Computed values

| compound | system | theory | remark | result |
|---|---|---|---|---|
| gaseous Mg(vinyl)2 | name: divinylmagnesium | binary-encounter-Bethe (BEB) theory on Hartree-Fock orbitals with an ωB97M-V threshold | this method missed its lab check | total electron ionization (EI) cross-section maximum 13.3 Å² |
| gaseous YCl3(NMe3) | name: trichloro(trimethylamine)yttrium | binary-encounter-Bethe (BEB) theory on G0W0 levels//ωB97X-D3(BJ) | not checked against measurements | total electron ionization (EI) cross-section maximum 25.6 Å²; peak position of the electron-impact ionization cross section 71 eV |
| gaseous Si(NCO) | name: (isocyanato)silicon | binary-encounter-Bethe (BEB) theory on Hartree-Fock orbitals with an ωB97M-V threshold | this method missed its lab check | total electron ionization (EI) cross-section maximum 7.64 Å² |
| gaseous WH2Cl4 | name: tetrachlorodihydridotungsten | binary-encounter-Bethe (BEB) theory on G0W0 levels//ωB97X-D3(BJ) | not checked against measurements | total electron ionization (EI) cross-section maximum 19.5 Å²; peak position of the electron-impact ionization cross section 68 eV |
| gaseous BH2(NMe3) | name: dihydrido(trimethylamine)boron | binary-encounter-Bethe (BEB) theory on Hartree-Fock orbitals with an ωB97M-V threshold | this method missed its lab check | total electron ionization (EI) cross-section maximum 13.6 Å² |
| gaseous SiH2Br | name: bromosilyl radical | binary-encounter-Bethe (BEB) theory on G0W0 levels//ωB97X-D3(BJ) | this method missed its lab check | total electron ionization (EI) cross-section maximum 8.74 Å² |
| gaseous Mo(CO)4(NH3) | name: amminetetracarbonylmolybdenum | binary-encounter-Bethe (BEB) theory on G0W0 levels//ωB97X-D3(BJ) | not checked against measurements | total electron ionization (EI) cross-section maximum 22.7 Å²; peak position of the electron-impact ionization cross section 82 eV |
| gaseous InMe2(iBu) | name: isobutyldimethylindium | binary-encounter-Bethe (BEB) theory on Hartree-Fock orbitals with an ωB97M-V threshold | this method missed its lab check | total electron ionization (EI) cross-section maximum 21.0 Å² |
| gaseous GaCl(NH2)2 | name: diamidochlorogallium | binary-encounter-Bethe (BEB) theory on Hartree-Fock orbitals with an ωB97M-V threshold | this method missed its lab check | total electron ionization (EI) cross-section maximum 10.8 Å² |
| gaseous Ge(tBu)Cl3 | name: (tert-butyl)trichlorogermane | binary-encounter-Bethe (BEB) theory on Hartree-Fock orbitals with an ωB97M-V threshold | this method missed its lab check | total electron ionization (EI) cross-section maximum 21.7 Å² |
| gaseous MoBr | name: molybdenum monobromide | binary-encounter-Bethe (BEB) theory on G0W0 levels//ωB97X-D3(BJ) | not checked against measurements | total electron ionization (EI) cross-section maximum 11.7 Å²; peak position of the electron-impact ionization cross section 58 eV |
| gaseous PtHMe(cod) | name: (1,5-cyclooctadiene)hydrido(methyl)platinum | binary-encounter-Bethe (BEB) theory on G0W0 levels//ωB97X-D3(BJ) | not checked against measurements | total electron ionization (EI) cross-section maximum 33.4 Å²; peak position of the electron-impact ionization cross section 70 eV |
| gaseous SiBr2I | name: dibromoiodosilyl radical | binary-encounter-Bethe (BEB) theory on Hartree-Fock orbitals with an ωB97M-V threshold | this method missed its lab check | total electron ionization (EI) cross-section maximum 15.7 Å² |
| gaseous CrH2 | name: chromium dihydride | binary-encounter-Bethe (BEB) theory on G0W0 levels//ωB97X-D3(BJ) | not checked against measurements | total electron ionization (EI) cross-section maximum 5.48 Å²; peak position of the electron-impact ionization cross section 74 eV |
| gaseous ZrF | name: zirconium monofluoride | binary-encounter-Bethe (BEB) theory on G0W0 levels//ωB97X-D3(BJ) | not checked against measurements; a ground state's spin is unsure | total electron ionization (EI) cross-section maximum 7.52 Å²; peak position of the electron-impact ionization cross section 56 eV |
| gaseous CrO2HEt | name: ethylhydridodioxochromium | binary-encounter-Bethe (BEB) theory on G0W0 levels//ωB97X-D3(BJ) | not checked against measurements | total electron ionization (EI) cross-section maximum 12.7 Å²; peak position of the electron-impact ionization cross section 87 eV |
| gaseous CBrI | name: bromoiodomethylene | binary-encounter-Bethe (BEB) theory on Hartree-Fock orbitals with an ωB97M-V threshold | this method missed its lab check | total electron ionization (EI) cross-section maximum 10.8 Å² |
| gaseous Cu(acac)(C2H4) | name: (acetylacetonato)(ethylene)copper | binary-encounter-Bethe (BEB) theory on G0W0 levels//ωB97X-D3(BJ) | not checked against measurements | total electron ionization (EI) cross-section maximum 25.0 Å²; peak position of the electron-impact ionization cross section 86 eV |
| gaseous B(NMe2) | name: (dimethylamido)boron | binary-encounter-Bethe (BEB) theory on G0W0 levels//ωB97X-D3(BJ) | this method missed its lab check | total electron ionization (EI) cross-section maximum 10.1 Å² |
| gaseous VCl3(OSiMe3) | name: trichloro(trimethylsiloxo)vanadium | binary-encounter-Bethe (BEB) theory on Hartree-Fock orbitals with an ωB97M-V threshold | not checked against measurements; its ionization threshold is unsure | total electron ionization (EI) cross-section maximum 24.0 Å²; peak position of the electron-impact ionization cross section 76 eV |
| gaseous AlCl2(OCH2CF3) | name: dichloro(2,2,2-trifluoroethoxo)aluminium | binary-encounter-Bethe (BEB) theory on Hartree-Fock orbitals with an ωB97M-V threshold | this method missed its lab check | total electron ionization (EI) cross-section maximum 15.2 Å² |
| gaseous WCl5(NEtMe) | name: pentachloro(ethylmethylamido)tungsten | binary-encounter-Bethe (BEB) theory on G0W0 levels//ωB97X-D3(BJ) | not checked against measurements | total electron ionization (EI) cross-section maximum 33.7 Å²; peak position of the electron-impact ionization cross section 70 eV |
| gaseous InH | name: indium monohydride | binary-encounter-Bethe (BEB) theory on G0W0 levels//ωB97X-D3(BJ) | this method missed its lab check | total electron ionization (EI) cross-section maximum 5.50 Å² |
| gaseous BF3(OMe2) | name: (dimethyl ether)trifluoroboron | binary-encounter-Bethe (BEB) theory on Hartree-Fock orbitals with an ωB97M-V threshold | this method missed its lab check | total electron ionization (EI) cross-section maximum 10.6 Å² |
| gaseous Al(OiPr)3 | name: triisopropoxoaluminium | binary-encounter-Bethe (BEB) theory on Hartree-Fock orbitals with an ωB97M-V threshold | this method missed its lab check | total electron ionization (EI) cross-section maximum 30.3 Å² |
| gaseous SiF2Br2 | name: dibromodifluorosilane | binary-encounter-Bethe (BEB) theory on G0W0 levels//ωB97X-D3(BJ) | this method missed its lab check | total electron ionization (EI) cross-section maximum 12.1 Å² |
| gaseous InFBr | name: bromofluoroindium | binary-encounter-Bethe (BEB) theory on Hartree-Fock orbitals with an ωB97M-V threshold | this method missed its lab check | total electron ionization (EI) cross-section maximum 8.43 Å² |
| gaseous Ga(AsH3) | name: (arsine)gallium | binary-encounter-Bethe (BEB) theory on Hartree-Fock orbitals with an ωB97M-V threshold | this method missed its lab check | total electron ionization (EI) cross-section maximum 9.90 Å² |
| gaseous Y(NCO)3 | name: tris(isocyanato)yttrium | binary-encounter-Bethe (BEB) theory on Hartree-Fock orbitals with an ωB97M-V threshold | not checked against measurements | total electron ionization (EI) cross-section maximum 15.5 Å²; peak position of the electron-impact ionization cross section 93 eV |
| gaseous Rh(acac)2 | name: bis(acetylacetonato)rhodium | binary-encounter-Bethe (BEB) theory on G0W0 levels//ωB97X-D3(BJ) | not checked against measurements | total electron ionization (EI) cross-section maximum 39.3 Å²; peak position of the electron-impact ionization cross section 78 eV |
| gaseous Si3H8 | name: trisilane | binary-encounter-Bethe (BEB) theory on G0W0 levels//ωB97X-D3(BJ) | this method missed its lab check | total electron ionization (EI) cross-section maximum 13.9 Å² |
| gaseous B(CF3)3 | name: tris(trifluoromethyl)borane | binary-encounter-Bethe (BEB) theory on G0W0 levels//ωB97X-D3(BJ) | this method missed its lab check | total electron ionization (EI) cross-section maximum 15.9 Å² |